crystal  space group  system  functional  remark  result
wurtzite GaN  -  (0001) film at 0% biaxial strain, uniform polarization reversal through the layered hexagonal structure  LDA  not checked against measurements  switching barrier 587.4 meV per formula unit
a-In–Ga–Zn–O with cation ratio In:Ga:Zn = 1:3:2  -  metal with a share of the trapped electrons at an O vacancy (charge 0)  HSE06 on r2SCAN geometries  such values missed their lab check, which had only other elements; a learned potential made the glass  size of the quadrupole coupling C_Q of ¹¹⁵In (mean over 7 sites where that is In) 299 MHz; size of the quadrupole coupling C_Q of ¹¹⁵In (lowest of 7 sites where that is In) 182 MHz; size of the quadrupole coupling C_Q of ¹¹⁵In (highest of 7 sites where that is In) 408 MHz; scatter (1σ) of the size of the quadrupole coupling C_Q of ¹¹⁵In (over 7 sites where that is In) 80 MHz
MgO  Fm-3m  Ba on Mg's site, neutral  HSE06  -  on-site force constant of Ba (in any direction) 19.4 eV/Å²
activated complex through which MoOF$_{4}$ and Si$_{2}$H$_{6}$ exchange ligands in the gas phase to form MoH(O)F$_{3}$ and SiH$_{3}$SiH$_{2}$F  -  singlet reaction channel  ωB97X-V  -  Mo-F distance (breaking bond) 2.10 Å; Mo-F Mayer bond order (breaking bond) 0.37; Si-H distance (breaking bond) 1.68 Å; Si-H Mayer bond order (breaking bond) 0.44; Mo-H distance (forming bond) 1.85 Å; Mo-H Mayer bond order (forming bond) 0.50